Calculated properties

According to HSE, a Ca–H defect pair (Ca_Al–Hᵢ) in alpha-Al₂O₃ (minimum-energy configuration at every charge state) (remark: not checked against measurements) has a V_rel (q = 0) of 14.8 Å³, a formation energy sensitivity to equibiaxial tensile strain in the (001) plane for the defect with charge 0, ∂E_form/∂ε of -407 meV/%, a strain derivative of the defect formation energy for uniaxial stress along [100] (tensile strain positive), charge state 0, minimum over defect orientations of -155 meV/% and a strain derivative of the defect formation energy for uniaxial stress along [100] (tensile strain positive), charge state 0, maximum over defect orientations of -120 meV/%. At the HSE06 on r²SCAN geometries level, Sn-substituted cubic BN (F-43m) ([Sn] = 5.3×10²¹ cm⁻³, 6.25% of B sites) (neutral dopants arranged periodically, fixed undoped r2SCAN cell, without spin-orbit interaction) (remark: not checked against measurements) shows a Fermi level relative to the conduction band minimum in the rigid-band model of the undoped host with the same number of electrons of 1.160 eV and a density of states at the Fermi energy for a rigid-band model of the pristine host with equal electron density of 7.8e+21 per eV per cm³. At the DD-PBE0 on HSE06 geometries level, a N–Zr defect pair (N_O–Zr_Hf) in monoclinic HfO₂ in P2₁/c (charge 0, spin 1/2, on the O site with 3 Hf at a mean 2.08 Å, about C1 symmetry, nucleus: Hf with 6 O at 2.06 to 2.26 Å and 1 N at 2.11 Å, 2.11 Å from the atom with the most spin) (remark: this charge is never the stable one; the isotropic part lacks core polarization) shows an isotropic hyperfine coupling constant of ¹⁷⁷Hf of -22.0 MHz and an axial part (A∥ − A_iso)/2 of the ¹⁷⁷Hf hyperfine tensor of 1.64 MHz. At the rev-vdW-DF2 level, the surface step AlH(CH₃)₂(ads) → AlH(CH₃)(ads) + CH₃(ads) on Al/Ir-terminated IrAl(110) with a preadsorbed PF₃ coverage of 2.9 nm⁻² (slab area 1.02 × 10⁻¹⁴ cm² per cell) (remark: this method missed its lab check on clean surfaces' barriers; a bond is so stretched that an adsorbate may be little more than its pieces; the layer rearranges into a higher form than its reference, and a lower one may exist) shows a transition-state energy relative to the adsorbed reactant of 0.42 eV and an ETS − E(separately adsorbed products) of 0.80 eV. At the HISS level, Au incorporated on the Zn sublattice (Au_Zn) in zinc-blende ZnS in F4̄3m (total spin moment of 2 μB in the +1 charge state and 1 μB in the 0 charge state) (remark: such values missed their lab check) shows a full width at half maximum of the emission band at 0 K for electron capture at charge +1 of 0.20 eV. At the HSE level, Pb on Mo's site in free-standing monolayer 2H-MoS2 (remark: the same atoms are lower as another defect; the spin is unsure; such sites, shapes and spins missed their lab check) shows a net spin polarization N_↑ − N_↓ in the +1 charge state of 3 μ_B and a net spin polarization N_↑ − N_↓ in the 0 charge state of 2 μ_B. According to harmonic transition-state theory on r²SCAN+rVV10//rev-vdW-DF2, the surface step AlH₂(acac)* → AlH₂* + acac* on the Pt(111) surface (acac: acetylacetonate) (remark: the same calculation in rev-vdW-DF2 missed its lab check on barriers; the path may rise further; only an estimate, as no saddle converged; further bonds break past the saddle) has a decadic logarithm of the forward rate coefficient in s⁻¹ at 200 °C of 11.8, a decadic logarithm of the forward rate coefficient in s⁻¹ at 300 °C of 11.9, a decadic logarithm of the forward rate coefficient in s⁻¹ at 400 °C of 12.0 and a log10 of the reactive uptake coefficient per gas-surface collision at T = 300 °C of -1.4. According to LC-ωPBE-D3(BJ)/SMD//B3LYP-D4, the aqueous cleavage of the Si-N bond of Si(CH3)2(NH2)-NHSiH3 (a cluster model of SiCN) by water (3 further explicit waters, in pure water, associative path) (remark: this method missed its lab check) has a Gibbs free energy of the reactant complex relative to the separated reactants at 25 °C of 15.3 kJ/mol, a ΔG(INT) vs. separated reactants (adduct, 25 °C) of 7.4 kJ/mol, a G(TS2) − ΣG(isolated reactants) for Si–N bond breaking with 2 H transfers at 25 °C of 46.5 kJ/mol and a Gibbs energy ΔG of the post-reactive complex relative to the reactants at infinite separation (25 °C) of -15.4 kJ/mol. At the ωB97M-V/SMD//B3LYP-D4 with 12 explicit outer waters level, aqueous [Ta(C6H4O2)2(OH)2]⁻ (octahedral, singlet, ligand bound by 4 phenolic O; ligand, in any protonation state: catecholate) shows a total IAO charge on the outer water molecules of -0.24 e. According to TASK on r²SCAN geometries, ZnSe (F-43m) with In on 3.12% of the Zn sites (6.9×10²⁰ cm⁻³) (periodic array of neutral dopants, at the undoped r2SCAN lattice, no spin-orbit coupling) (remark: not checked against measurements; its carriers are neither clearly free nor bound) has a spin magnetic moment per dopant atom of 0.99 μ_B, an on-site magnetic moment of indium of 0.19 μ_B and a mag. moment on the atoms bonded to In of 0.32 μ_B. At the optB88-vdW on rev-vdW-DF2 geometries level, an ordered monolayer of the carboxylic acid C13H23F3O2 (R-COOH → RCOO* + ½ H2, R = 12,12,12-trifluorododecyl) on clean Rh(111) (coverage 4.02 molecules nm⁻², 1 per surface cell) (remark: not checked against measurements; noisy by about 0.05 eV) shows a bare-substrate work function of 5.46 eV. At the r²SCAN + T-matrix level, Fe incorporated on the Zn sublattice (Fe_Zn) in ZnInGaO₄ in R3m (ordered structure, charge state +2, 4 unpaired electrons) (remark: not checked against measurements; the defect's scattering is probably a little low; a charged defect's resonance can depend on the cell's size; leaves out scattering by the defect's spin or reorientation; the real, disordered material conducts heat much less well) shows a first (lowest) phonon-scattering resonance frequency, from phase shifts, whether sharp or broad of 2.2 THz. At the r²SCAN with semicore states level, a Ga atom (bonded to 4 O at 1.81 to 1.89 Å) in amorphous Ga-Zn-O with Ga:Zn = 2:1 (defect-free quenched configuration #7) (remark: such values missed their lab check; a learned potential made the glass) shows a NQCC C_Q for Ga-71 of 25.2 MHz. According to RPBE at r²SCAN's lattice, Cl on Se's site next to In on Zn's site in zinc-blende ZnSe in F-43m (charge 0, Cs symmetry, local vibrational mode: the only one) (remark: the structure may be metastable in r2SCAN) has a harmonic frequency calculated in the 64-atom host supercell with one k-point of 261 1/cm. According to HSE06 on r²SCAN geometries, a Ga atom (bonded to 5 O; 3.41 Å from the defect) at interstitial H (charge -1; as H on metal; nearest metals Ga at 1.7 Å, In at 1.9 Å, In at 2.4 Å, Ga at 2.9 Å and Ga at 3.4 Å) in amorphous In-Ga-O with In:Ga = 1:2 (remark: such values missed their lab check; a learned potential made the glass; usually not the lowest form at this charge) has a NQCC C_Q for Ga-71 of 17.6 MHz. According to PBEsol on r²SCAN geometries, vacancy-assisted Rh migration in Ni₂Si in Pnma (Ni-site species + V_Ni pair, cell setting with b < a < c) (remark: not checked against measurements; activation energies built on it missed their lab check) has a migration barrier Em (∥ [010]) of 1.24 eV, an upper-bound migration barrier for diffusion in the (100) plane of 1.73 eV, an upper limit on the migration energy for diffusion in all three dimensions of 2.15 eV and a peak energy of the highest impurity–vacancy exchange step, measured from the most strongly bound impurity–vacancy pair of 1.18 eV. According to r²SCAN, a Si–vacancy defect pair (Si_Y–v_O) in cubic Y₂O₃ in Ia3̄ (-3 charge state, on the yttrium site with 6 oxygen neighbors between 2.25 and 2.33 Å) (remark: such values missed their lab check) has an O 1s binding energy shift relative to defect-free bulk in the initial-state approximation (single atom 3.8 Å from the defect centre) of -1.34 eV and a mean initial-state O 1s binding energy shift of 2 atoms at 3.9 Å from the defect centre, relative to the pristine crystal of -0.89 eV. At the HSE06+D3(BJ)//r²SCAN+rVV10 level, a single F adatom on monolayer MoTe2 (remark: not checked against measurements) shows an atomic adsorption energy with respect to the isolated atom (negative means binding) of -2.004 eV. At the r²SCAN molecular dynamics level, one impact of a neutral 5 eV H atom on Cl/Si(100) at a coverage of 10.2 atoms/nm² (starting from the clean p(2×2) buckled-dimer surface) (incidence normal to the surface, impact site 0.1 Å from the uppermost Si atom, passing 1.85 Å from Cl sitting 1.0 Å above the top and 0.10 Å from Si sitting at the top, target at 0 K, depths relative to the host's topmost atom, positive down) (remark: one trajectory, not a mean) shows a potential energy change at 13.1 fs of 0.59 eV, a potential energy change at 15.3 fs of 0.22 eV, a potential energy change at 17.5 fs of 0.18 eV and a potential energy change at 58.5 fs of 0.37 eV. According to rev-vdW-DF2, the reaction Mo(CO)₆* → Mo(CO)₅* + CO* on Si-terminated tetragonal MoSi₂(112) precovered with 19.4 Mo per nm² (slab area 1.65 × 10⁻¹⁴ cm² per cell) (remark: this method missed its lab check on clean surfaces' barriers; only an estimate, as no saddle converged; the top lies below the separated reactants or products) has an energy of the activated complex relative to the reactant in the gas phase of -5.32 eV. At the PBEsol on r²SCAN geometries level, Sb incorporated on the N sublattice (Sb_N) in Ta₄N₅ in I4/m (most favorable crystallographically distinct site) (remark: not checked against measurements) shows a solution energy of Sb relative to bulk Sb and N₂ of 7.51 eV. According to G0W0@ωB97X-D3(BJ)//ωB97X-D3(BJ), gaseous BBrI2 (name: bromodiiodoborane) has a binding energy of occupied level 1 counted down from the HOMO, degenerate levels counted once of 9.7 eV, a binding energy of occupied level 2 counted down from the HOMO, degenerate levels counted once of 10.1 eV, a binding energy of occupied level 3 counted down from the HOMO, degenerate levels counted once of 10.5 eV, a binding energy of occupied level 4 counted down from the HOMO, degenerate levels counted once of 10.8 eV, a binding energy of occupied level 5 counted down from the HOMO, degenerate levels counted once of 12.4 eV and a binding energy of occupied level 6 counted down from the HOMO, degenerate levels counted once of 13.2 eV. According to r²SCAN+rVV10, the reaction Cl(g) + H* → HCl(g) (abstraction by a radical) at a surface Ge atom on hydrogen-terminated Ge(110) surface (slab model with a 1.36 nm² lateral cell) (remark: not checked against measurements) has an E_rxn (separated products vs. separated reactants) of -1.43 eV, a reaction energy excluding product desorption (separated reactants to adsorbed products) of -1.65 eV and a product desorption energy of 0.22 eV. At the RPBE on rescaled rev-vdW-DF2 geometries level, a layer of atomic H on the Ru(10-10) surface (10.1 H atoms/nm²) (remark: the same calculation in rev-vdW-DF2 missed its lab check on pure metals) shows a mean E_ads per H vs. ½ H₂(g), negative = exothermic of -0.42 eV. At the HSE06 (relaxed in HSE06) + transition-state theory with r²SCAN prefactors level, vacant O site in amorphous Ga–Sn–Zn oxide (Ga:Sn:Zn = 1:2:4) (averaged over sites) (remark: a learned potential made the glass; not checked against measurements) shows a log10 of the vacancy jump rate in Hz at 100 °C, lowest-barrier jump, charge state +2 of 4.5, a log10 of the vacancy jump rate in Hz at 250 °C, lowest-barrier jump, charge state +2 of 7.0 and a log10 of the vacancy jump rate in Hz at 400 °C, lowest-barrier jump, charge state +2 of 8.4. At the r²SCAN level, an O atom (bonded to 1 Ga and 2 Zn; to 2 Ga and 2 Zn without the defect; 3.68 Å from the defect) at an O vacancy (charge +2; the missing O was bonded to 1 Ga and 2 Zn; nearest metals Zn at 1.8 Å, Ga at 1.9 Å, Zn at 2.2 Å, Ga at 3.1 Å and Zn at 3.4 Å) in amorphous Ga-Zn-O with Ga:Zn = 1:2 (remark: such values missed their lab check; a learned potential made the glass; includes a lasting rearrangement of the glass) shows a ¹⁷O QCC (C_Q) of -4.92 MHz and a quadrupolar asymmetry of 0.72. According to TASK, an As dangling bond (backed by two Ga and one As) with S in place of the As near the interface of Al2O3 on As-terminated GaAs(001) (within GaAs at 1.2 Å from interface 2, formed by Al₂O₃ and the lower GaAs(001) surface terminated by arsenic) (remark: one site in one model; the same calculation in HSE06 missed its lab check) has an E(0/-1) − EV, with EV of GaAs of 0.60 eV and an E(-1/-2) − EV, with EV of GaAs of 1.01 eV. At the GGA-PBEsol level, the band of the skeletal bend at C bonded to three C and Ru (mixed with the antisymmetric Ru-C stretch of CH bonded to two C and Ru; one mode per cell) at the reacting site before the step O-H* + O-Ru(EtCp)* → (O)2Ru* + EtCpH (earlier: Ru(EtCp)(dmpd) binds at O-H and loses dmpd as Hdmpd; dmpd = 2,4-dimethylpentadienyl) on amorphous SiO₂ with 4.1 OH/nm² (computational cell 1.5 nm² in area) (remark: not checked against measurements; one small patch, and a learned potential made the glass; rough, from few k-points) shows an integrated IR absorption intensity per cell, summed over both in-plane polarisations of 0.1 km/mol. According to RPBE//r²SCAN+rVV10, the reaction Zr* + 4 F* + 4 HBr(g) → Zr vacancy + ZrBr4(g) + 4 HF(g) at a top Zr atom (originally bonded to 6 F; already out on the surface, 6.4 Å from its lattice site) on fluorinated m-ZrO₂(1̄11) with 18.0 F/nm² (1.33 nm² cell of a rebuilt version of the surface) (remark: r2SCAN+rVV10 missed its lab check on which materials etch; the surface has many rebuilt forms, and lower ones may exist; the surface is metastable, as it has a lower form) has a ΔE_rxn per atom removed (overall reaction) of 1.83 eV. According to r²SCAN, a free-standing 0.74 nm diameter [10-10] nanowire of Ni2Al3 in P-3m1 (22 atoms per repeat, as Al14Ni8) (remark: this method missed its lab check on elements' work functions; partly reconstructed from the ideal cut; a lower structure may have been missed; counted from a Fermi level inside its gap) has an electron work function of 4.36 eV. At the r²SCAN+rVV10 level, the reaction Ga-N-H* + BCl3 → Ga-N-BCl2* + HCl (next cycle's ligand exchange; following N-H* + GaMe3 → N-GaMe2* + CH4 and then N-GaMe2* + NH3 → N-GaMe(NH2)* + CH4 and then N-GaMe(NH2)* + NH3 → N-Ga(NH2)2* + CH4; the grafted Ga is bonded to one N and one NH2 of the surface) on β-Si3N4(0001) with 6.0 NH2 and 6.0 NH per nm² (1.50 nm² cell) (remark: not checked against measurements) shows an E_ads before reaction (negative = bound) of -2.22 eV, an energy of reaction ΔEr (reactants and products both separated) of -0.71 eV, a reaction energy ΔE at the best site sampled, with reactants and products at infinite separation of -0.93 eV, an energy change on going from infinitely separated reactants to surface-bound products, before any desorb of -1.38 eV and a gaseous product desorption energy of 0.67 eV. At the HISS level, an O vacancy near the interface of SiO₂ on a Si₀.₇₅Ge₀.₂₅(001) layer strained to the Si lattice (2.0 Å into the amorphous SiO2 from interface 1, total charge 0, reaction: Si-Si + HCl → Si-Cl + H-Si) (remark: one path at one site in one model; may include a change elsewhere in the stack; not checked against measurements) shows an initial-state energy relative to the isolated neutral site and gas-phase HCl of 0.86 eV, a transition-state energy relative to the isolated neutral site and gas-phase HCl of 2.00 eV and a relative energy of the final state (zero: separated neutral site and HCl gas molecule) of -0.75 eV.